First-principles data

half-Heusler yttrium platinum bismuthide, -0.8% uniaxial deformation along [001] | PW91 | volume 25.5 Å³ per atom